{"formula": "La6SnS5", "sg": "C2/m", "xc": "r2SCAN+rVV10", "average Bader charge of La [e]": 1.58, "average Bader charge of Sn [e]": -1.77, "average Bader charge of S [e]": -1.54}
{"formula": "Y4AlN3", "sg": "P63/mmc", "xc": "r2SCAN meta-GGA", "occupation n_4d per Y atom": 1.6, "DOS-weighted average of E − E_F over occupied Y 4d states [eV]": -2.89, "occupation n_3p per Al atom": 2.2, "DOS-weighted average of E − E_F over occupied Al 3p states [eV]": -1.44, "occupation n_2p per N atom": 4.2, "DOS-weighted average of E − E_F over occupied N 2p states [eV]": -3.34}
{"formula": "CsAgB2Br8", "sg": "P-3", "xc": "r2SCAN+rVV10", "in-plane (ab) hole effective mass [m₀]": 2.0, "c-axis hole mass m_h,c [m₀]": 12}
{"formula": "C6H3B3F9K3", "sg": "P-1", "xc": "r2SCAN+rVV10", "occupation n_3p per K atom": 6.0, "VBM-referenced center of mass of the occupied K 3p partial DOS [eV]": -11.54, "occupation n_2p per B atom": 1.0, "VBM-referenced center of mass of the occupied B 2p partial DOS [eV]": -5.59, "occupation n_2p per C atom": 2.9, "VBM-referenced center of mass of the occupied C 2p partial DOS [eV]": -3.20}
{"formula": "MgPd9In2", "sg": "P4/mmm", "xc": "r2SCAN meta-GGA", "unscreened free-electron (Drude) plasma energy [eV]": 4.83, "minimum unscreened plasma energy over polarizations [eV]": 4.57, "plasmonic FOM (−Re ε/Im ε) at 633 nm": 0.30, "solar-weighted absorptance of an optically thick sample [%]": 35, "fraction of daylight transmitted by a 10-nm-thick film [%]": 20, "width of the hyperbolic frequency range [eV]": 0.00}
{"formula": "Ag2NiVS4", "sg": "P-42m", "xc": "r2SCAN meta-GGA", "electric field gradient V_zz at V [×10²¹ V/m²]": -4.76, "η of the EFG at V": 0.00, "absolute value of the nuclear quadrupole coupling constant of vanadium [MHz]": 5.98, "position of the highest-frequency peak in the vanadium NQR spectrum [MHz]": 1.28, "electric field gradient V_zz at S [×10²¹ V/m²]": -3.74, "η of the EFG at S": 0.82}
{"formula": "Y2ScPt3Si4", "sg": "P-4m2", "xc": "r2SCAN meta-GGA", "electric field gradient V_zz at Y [×10²¹ V/m²]": 3.68, "η of the EFG at Y": 0.61, "electric field gradient V_zz at Sc [×10²¹ V/m²]": 0.18, "η of the EFG at Sc": 0.00, "absolute value of the nuclear quadrupole coupling constant of scandium [MHz]": 0.974, "position of the highest-frequency peak in the scandium NQR spectrum [MHz]": 0.209}
{"formula": "K2Zn3SnAs4", "sg": "Cm", "xc": "r2SCAN+rVV10", "occupation n_5p per Sn atom": 2.3, "occupation n_4s per As atom": 1.7, "DOS-weighted average of E − E_F over occupied As 4s states [eV]": -10.79, "occupation n_4p per As atom": 4.4, "DOS-weighted average of E − E_F over occupied As 4p states [eV]": -2.65}
{"formula": "PdZn11In", "sg": "C2/m", "xc": "r2SCAN meta-GGA", "unscreened free-electron (Drude) plasma energy [eV]": 6.84, "minimum unscreened plasma energy over polarizations [eV]": 6.58, "ħω of the lowest plasmon [eV]": 11.94, "plasmonic FOM (−Re ε/Im ε) at 633 nm": 0.98, "solar-weighted absorptance of an optically thick sample [%]": 19, "fraction of daylight transmitted by a 10-nm-thick film [%]": 13}
{"formula": "Zr2FeIr2CuAl2", "sg": "P-4m2", "xc": "r2SCAN meta-GGA", "product of resistivity and electron mean free path along the least favourable axis [×10⁻¹⁶ Ω m²]": 19.5}
{"formula": "Bi2SeS2", "sg": "R-3m", "xc": "r2SCAN+rVV10", "pressure coefficient of the band gap dE_g/dP [meV/GPa]": -137, "calculated dE_g/d ln V [eV]": 4.23, "calculated volume deformation potential of the minimum direct band gap [eV]": 4.23, "hydrostatic bulk modulus [GPa]": 30.8}
{"formula": "LaRu2IrB2", "sg": "Cmmm", "xc": "r2SCAN meta-GGA", "unscreened free-electron (Drude) plasma energy [eV]": 4.45, "minimum unscreened plasma energy over polarizations [eV]": 3.65, "ħω of the lowest plasmon [eV]": 13.66, "solar-weighted absorptance of an optically thick sample [%]": 46, "fraction of daylight transmitted by a 10-nm-thick film [%]": 29, "width of the hyperbolic frequency range [eV]": 0.00}
{"formula": "V12GaSn3", "sg": "Pmmm", "xc": "r2SCAN meta-GGA", "formation energy from the elements [eV atom⁻¹]": -0.16}
{"formula": "BaV8O16", "sg": "P-1", "xc": "r2SCAN+U", "effective hole mass along a direction tilted 19° from the normal to the a–b plane [m₀]": 3.8, "m_h* (12° from a) [m₀]": 4.0, "hole effective mass m_h* at 20° from the b* axis [m₀]": 15}
{"formula": "RbNaOsO4", "sg": "I-4", "xc": "r2SCAN meta-GGA", "electron DOS mass m_de [m₀]": 3.6, "N_C (300 K) [cm⁻³]": 1.7e+20, "energy difference between the first and second conduction bands [eV]": 0.50, "valence-band hole effective mass [m₀]": 25, "hole DOS effective mass [m₀]": 28, "effective density of states in the valence band at 300 K [cm⁻³]": 3.7e+21}
{"formula": "MgTaNbO6", "sg": "P-31c", "xc": "r2SCAN meta-GGA", "E(VB) − E(VB−1) [eV]": 0.00}